Formula, Case, Theory, Remark, Initial-state Zn 1s core-level binding energy shift relative to the Zn average in the defect-free film [eV], Change in the atom's initial-state Zn 1s binding energy on introducing the defect [eV]
amorphous Ga-Zn oxide (Ga:Zn = 1:5), "Zn atom (bonded to 4 O; 3.83 Å from the defect) at an O vacancy holding one H (charge -1; as H on metal; the missing O was bonded to 4 Zn; nearest metals Zn at 1.9 Å, Zn at 2.0 Å, Zn at 2.1 Å, Zn at 2.2 Å and Zn at 3.4 Å)", DFT (r2SCAN), "not checked against measurements; a learned potential made the glass; it may ionize in a larger cell; metals trap two of the electrons, and in HSE06 such forms are almost never as stable as charge +1; without the cell's charged background, about 0.2 eV higher per unit of positive charge; with the core hole its sign may differ", -0.15, -0.04
"amorphous multicomponent oxide with In, Ga and Zn cations in a mole ratio of 2:1:2", "Zn atom (bonded to 4 O; 3.15 Å from the defect) at an O vacancy (charge +2; the missing O was bonded to 1 In and 3 Zn; nearest metals Zn at 1.9 Å, Zn at 2.4 Å, Zn at 2.4 Å, In at 2.6 Å and Zn at 3.1 Å)", DFT (r2SCAN), "not checked against measurements; a learned potential made the glass; without the cell's charged background, about 0.2 eV higher per unit of positive charge; with the core hole its sign may differ", -0.38, -0.23